At the r2SCAN level, V_O near the Al2SiO5/GaN(0001) interface (3.3 Å from interface 2 into the amorphous Al2SiO5, N-polar (000-1) GaN/Al2SiO5 interface, site with 1 Al + 1 Si neighbours) (remark: one site in one model; shallow levels aren't counted; a nearby site is lower; a lower state of another sort isn't counted; includes a wider rearrangement of the stack; a lower structure may be missing) shows an energetically favoured charge state with EF at the top of the GaN valence band of 2 e and a favored charge state under n-type-limit conditions, EF = EC of GaN of 0.00 e.